gaseous Cr(C6H6)(CO)2, name: (benzene)dicarbonylchromium
functional: binary-encounter-Bethe (BEB) theory on G0W0 levels//ωB97X-D3(BJ)
remark: not checked against measurements; a ground state's spin is unsure
peak total electron-impact ionisation cross-section: 25.2 Å²
incident electron energy at maximum ionization cross section: 80 eV

gaseous TeO2, name: tellurium dioxide
functional: binary-encounter-Bethe (BEB) theory on G0W0 levels//ωB97X-D3(BJ)
remark: not checked against measurements
total electron impact ionisation cross-section at 100 eV: 7.52 Å²
total electron impact ionisation cross-section at 200 eV: 6.16 Å²
total electron impact ionisation cross-section at 500 eV: 3.71 Å²
total electron impact ionisation cross-section at 1000 eV: 2.27 Å²

a-Si:H with 10 at.% H (H$_{12}$Si$_{108}$ model), reaction Si-H + CH3OH → Si-OCH3 + H2 of one molecule with one Si-H bond, single Si–H bond (1.5 Å) chosen for a low TS energy, attacked Si with neighbours H at 1.50, Si at 2.32, Si at 2.36, Si at 2.37 Å, leaving H with 1 Si neighbours
functional: r²SCAN+rVV10
remark: this method missed its lab check on reaction energies; a learned potential made the glass; some cells of the glass have a lower form
ΔE$_r$ (free gas + empty glass → reacted glass + free gaseous byproduct, < 0 if favorable): -0.72 eV

α-quartz SiO$_2$(0001) surface with 9.7 geminal OH groups per nm², etch step (*O)SiF3 + HCl(g) + H2O(g) → *OH + H2O(g) + SiClF3(g) (HCl breaking the last Si-O back bond, with H2O as the proton's relay; once the site has reacted with 1 HF), simulation cell of 1.44 nm²
functional: transition-state theory on HSE06-D3(BJ)//r²SCAN+rVV10
remark: r2SCAN+rVV10 missed its lab check on barriers; a proton is already shared or passed in the adsorbed state; the products lie above the transition state
common logarithm of the rate coefficient in s⁻¹ for crossing the barrier from the adsorbed state at 25 °C: -13.4